Simulation summary

Task: estimate the HSE06-D3//r2SCAN+rVV10 result for AsH3 adsorption on fluorinated β-Ga2O3(010) (2.9 F_t and 8.7 F_br per nm²) (intact molecule, surface coverage 0.73 nm^-2) (remark: not checked against measurements; the surface is metastable, as it has a lower form; a bond of the surface opens).
Answer: ΔE_ads (negative means binding) -1.30 eV

Q: What does HSE06-D3//r2SCAN+rVV10 give for CoCp(CO)2 adsorbed on Si(100)-(2×1), with one F on each dimer atom (intact molecule, surface coverage 0.85 nm^-2) (remark: not checked against measurements; at best metastable, as a reacted form is lower in r2SCAN+rVV10)?
A: The ΔE_ads (negative means binding) is -0.56 eV.

Q: What does r2SCAN+rVV10 give for Co2(CO)8 adsorbate on the (101) surface of α-cristobalite SiO2 with a single silanol coverage of 4.9 per nm² (intact molecule, surface coverage 0.61 nm^-2) (remark: this method missed its lab check)?
A: The ΔE_ads (negative means binding) is -0.69 eV.

Task: estimate the r2SCAN+rVV10//rev-vdW-DF2 result for Al(CH3)3 on the (110) surface of molybdenum precovered with 10.7 fluorine atoms per nm² (simulation cell of 1.12 nm² in the surface plane) (remark: the same calculation in rev-vdW-DF2 missed its lab check on clean surfaces; the layer rearranges into a higher form than its reference, and a lower one may exist; the layer has a lower arrangement that the search missed).
Answer: binding energy to the surface (negative if bound) -1.80 eV

Q: What does r2SCAN+rVV10 give for RuCp2 adsorbed on bare rutile TiO2(110) (coverage 0.87 per nm², intact) (remark: not checked against measurements; depends on the slab's thickness)?
A: The ΔE_ads (negative means binding) is -0.88 eV.

Task: estimate the r2SCAN+rVV10//rev-vdW-DF2 result for TaH3Cp2 adsorbed on Si-terminated TaSi2(10-12) (remark: the same calculation in rev-vdW-DF2 missed its lab check).
Answer: binding energy to the surface (negative if bound) -1.54 eV and formation energy referenced to solid Ta and gas-phase CH4 and H2 10.60 eV

Task: estimate the r2SCAN+rVV10//rev-vdW-DF2 result for CH3CH2CH3_ads on ruthenium (10-11) (remark: the same calculation in rev-vdW-DF2 missed its lab check).
Answer: binding energy to the surface (negative if bound) -0.61 eV and formation energy relative to CH4(g) and H2(g) 0.90 eV

Q: What does r2SCAN+rVV10 give for WOCl4 adsorbate on a bare α-Al2O3(0001) slab (intact molecule, surface coverage 0.73 nm^-2) (remark: not checked against measurements; partly dissociated, with a bond stretched by over 18%; at best metastable, as a reacted form is lower in r2SCAN+rVV10; a bond of the surface opens)?
A: The ΔE_ads (negative means binding) is -2.98 eV.

Task: estimate the RPBE//rev-vdW-DF2 result for NiO_ads on nickel (111) (remark: the same calculation in rev-vdW-DF2 missed its lab check).
Answer: binding energy to the surface (negative if bound) -3.14 eV and formation energy referenced to solid Ni and gas-phase H2O and H2 1.63 eV

Task: estimate the RPA+rSE@PBEsol//r2SCAN+rVV10 result for HF/Cl/Si0.5Ge0.5(100)-(2×1) with 1 ML Cl, i.e. one Cl per surface dimer atom (intact molecule, surface coverage 0.82 nm^-2) (remark: not checked against measurements; probably bound too strongly, as single excitations are large; one random arrangement of the alloy).
Answer: ΔE_ads (negative means binding) -0.39 eV

Task: estimate the RPBE-D3//r2SCAN+rVV10 result for AlCl3 on clean monoclinic ZrO2(001) (intact molecule, surface coverage 0.93 nm^-2) (remark: not checked against measurements; counts from the monomer, though the vapour can be largely dimers; the surface is metastable, as it has a lower form; at best metastable, as a reacted form is lower in r2SCAN+rVV10).
Answer: ΔE_ads (negative means binding) -2.58 eV

Q: What does rev-vdW-DF2 give for CH3Cl on the Si/Ti-terminated (0001) surface of Ti5Si3 (remark: this method missed its lab check; the program warned about an electronic state; some starts fell apart, so it may be short-lived)?
A: The binding energy to the surface (negative if bound) is -0.77 eV and the formation energy referenced to gas-phase CH4, HCl and H2 is 0.08 eV.

Q: What does optB88-vdW//rev-vdW-DF2 give for atomic Br adsorbed on Si-terminated C49-TiSi2(021) (axes a < c < b) (remark: the same calculation in rev-vdW-DF2 missed its lab check)?
A: The binding energy to the surface (negative if bound) is -3.25 eV and the formation energy relative to HBr(g) and H2(g) is -1.62 eV.

Task: estimate the r2SCAN+rVV10 result for MoOCl4 on W(110) bearing a (2×1) half layer of O at threefold sites (intact molecule, surface coverage 0.88 nm^-2) (remark: not checked against measurements; partly dissociated, with a bond stretched by over 18%; at best metastable, as a reacted form is lower in r2SCAN+rVV10; a bond of the surface opens).
Answer: ΔE_ads (negative means binding) -2.93 eV

Task: estimate the optB88-vdW//rev-vdW-DF2 result for AlH2(EtCp) adsorbed on Al/Co-terminated CoAl(110) (remark: the same calculation in rev-vdW-DF2 missed its lab check; some starts fell apart, so it may be short-lived).
Answer: binding energy to the surface (negative if bound) -3.64 eV and formation energy referenced to solid Al and gas-phase CH4 and H2 3.90 eV

Q: What does r2SCAN+rVV10 give for NO on β-Si3N4(0001) with surface coverages of 6.0 NH2/nm² and 6.0 NH/nm² (intact molecule, surface coverage 0.67 nm^-2) (remark: not checked against measurements)?
A: The ΔE_ads (negative means binding) is -0.22 eV.

Task: estimate the ωB97M-V//r2SCAN+rVV10 result for ClF3 on defective single-layer MoS2 (unsupported), with 1 in 16 S sites of the top S layer vacant (intact molecule, surface coverage 0.72 nm^-2) (remark: not checked against measurements; at best metastable, as a reacted form is lower in r2SCAN+rVV10).
Answer: ΔE_ads (negative means binding) -0.21 eV

Q: What does RPBE-D3//r2SCAN+rVV10 give for CF2 on clean MgO(100) (intact molecule, surface coverage 0.71 nm^-2) (remark: not checked against measurements; at best metastable, as a reacted form is lower in r2SCAN+rVV10)?
A: The ΔE_ads (negative means binding) is -1.21 eV.

Q: What does RPBE//rev-vdW-DF2 give for Ir(CH2CHCH2)(CO)3 adsorbed on Si-terminated IrSi(011) (axes b < a < c) (remark: the same calculation in rev-vdW-DF2 missed its lab check)?
A: The binding energy to the surface (negative if bound) is -1.02 eV and the formation energy relative to Ir(s), CH4(g), H2O(g) and H2(g) is 8.90 eV.

Q: What does RPBE//rev-vdW-DF2 give for MoI4 adsorbed on Si-terminated tetragonal MoSi2(112) (remark: the same calculation in rev-vdW-DF2 missed its lab check; some starts fell apart, so it may be short-lived)?
A: The binding energy to the surface (negative if bound) is -1.66 eV and the formation energy referenced to solid Mo and gas-phase HI and H2 is -2.79 eV.

Q: What does RPBE//rev-vdW-DF2 give for CH3C(CH2)OH adsorbed at the Si-terminated (011) face of MnP-structured RhSi, with axes b < a < c (remark: the same calculation in rev-vdW-DF2 missed its lab check)?
A: The binding energy to the surface (negative if bound) is -0.26 eV and the formation energy referenced to gas-phase CH4, H2O and H2 is 3.46 eV.

Q: What does rev-vdW-DF2 give for HfCl4 on clean CoSi2(111) with a Si-Co-Si trilayer termination (intact molecule, surface coverage 0.91 nm^-2) (remark: not checked against measurements; at best metastable, as a reacted form is lower in r2SCAN+rVV10)?
A: The ΔE_ads (negative means binding) is -0.89 eV.

Q: What does RPBE-D3//r2SCAN+rVV10 give for PhSH adsorbed on amorphous Si2N2O with 1.7 NH2, 3.4 OH and 3.4 NH per nm² (intact molecule, surface coverage 0.85 nm^-2) (remark: not checked against measurements; one small patch, and a learned potential made the glass; the surface is metastable, as it has a lower form)?
A: The ΔE_ads (negative means binding) is -0.73 eV.

Task: estimate the rev-vdW-DF2 result for HCHO_ads on iridium (211) (remark: this method missed its lab check).
Answer: binding energy to the surface (negative if bound) -1.80 eV and formation energy referenced to gas-phase CH4, H2O and H2 0.54 eV

Task: estimate the r2SCAN+rVV10 result for atomic N adsorbed on bare bixbyite Y2O3(111) (coverage 0.52 per nm²) (remark: not checked against measurements).
Answer: ΔE_ads (negative means binding) -1.94 eV and binding energy relative to ½ N2 (negative = more stable than ½ N2) 2.85 eV

Q: What does HSE06-D3//r2SCAN+rVV10 give for HF on chlorinated m-HfO2(-111) with 2.3 on-top and 6.9 bridge-bonded Cl per nm² (intact molecule, surface coverage 0.76 nm^-2) (remark: not checked against measurements; at best metastable, as a reacted form is lower in r2SCAN+rVV10)?
A: The ΔE_ads (negative means binding) is -0.33 eV.

Task: estimate the RPBE//rev-vdW-DF2 result for WOCl4 adsorbed on Si-terminated tetragonal WSi2(112) (remark: the same calculation in rev-vdW-DF2 missed its lab check; some starts fell apart, so it may be short-lived).
Answer: binding energy to the surface (negative if bound) -0.83 eV and formation energy relative to W(s), HCl(g), H2O(g) and H2(g) -2.05 eV

Task: estimate the HSE06-D3//r2SCAN+rVV10 result for AlMe3 adsorbed on GaN(10-10), with one F on each top Ga and one H on each top N (coverage 1.01 per nm², intact) (remark: not checked against measurements; counts from the monomer, though the vapour can be largely dimers; at best metastable, as a reacted form is lower in r2SCAN+rVV10).
Answer: ΔE_ads (negative means binding) -1.14 eV

Task: estimate the RPBE-D3//r2SCAN+rVV10 result for MoF6 adsorbed on 4H-SiC(0001), with one H on each top Si atom (coverage 1.02 per nm², intact) (remark: not checked against measurements; the gap nearly closes, so it's sensitive to the cell and method).
Answer: ΔE_ads (negative means binding) -0.26 eV

Task: estimate the r2SCAN+rVV10//rev-vdW-DF2 result for CH2CNH adsorbed on Ni/Si-terminated NiSi(111) (remark: the same calculation in rev-vdW-DF2 missed its lab check).
Answer: binding energy to the surface (negative if bound) -2.99 eV and formation energy referenced to gas-phase CH4, NH3 and H2 1.79 eV

Task: estimate the rev-vdW-DF2 result for RhCl(CO)2_ads on rhodium (211) (remark: this method missed its lab check; some starts fell apart, so it may be short-lived).
Answer: binding energy to the surface (negative if bound) -4.38 eV and formation energy (reference states: Rh(s), CH4(g), H2O(g), HCl(g), H2(g)) 0.65 eV

Q: What does rev-vdW-DF2 give for CH3CHCH2 on Al-terminated γ-TiAl(110) (remark: this method missed its lab check)?
A: The binding energy to the surface (negative if bound) is -0.41 eV and the formation energy relative to CH4(g) and H2(g) is 2.43 eV.